Calculated properties

bismuth telluride (space group R-3m), 2D sheet, 2-layer slab; r2SCAN+D3(BJ); electron affinity: 4.33 eV; vs measured: Bi2Te3 (R-3m): electron affinity = 5.2 eV
(001)-oriented Nb2HfO6 surface (space group P42/mnm), slab thickness = 9.0 Å; hybrid DFT (HSE06) (remark: doubtful: the cells may differ in a second way, such as a distortion that only some of them made, so their differences needn't come from the stated change); electron affinity: 3.14 eV
LuN (space group Fm-3m), (001) surface, 11.8 Å film; DFT-PBE; electron affinity: 3.06 eV
(100)-oriented PbSbO2Br surface (space group I4mm), slab thickness = 7.9 Å; DFT-PBE; electron affinity: 3.55 eV
(11-20)-oriented sodium bismuth sulfide surface (space group R-3m), slab thickness = 8.1 Å; hybrid DFT (HSE06); electron affinity: 2.76 eV
(11-20)-oriented wurtzite zinc sulfide surface, slab thickness = 5.8 Å; DFT-PBE; electron affinity: 3.52 eV; vs measured: ZnS (cubic, F-43m): electron affinity = 3.9 eV (298 K)
(11-20)-oriented Cs4CdAsP surface (space group R3m), slab thickness = 15.5 Å; DFT-PBEsol; electron affinity: 1.97 eV
zinc selenide, (11-20)-oriented film, thickness ≈ 8 Å, S substituted for the outermost Se; hybrid DFT (HSE06); electron affinity: 3.46 eV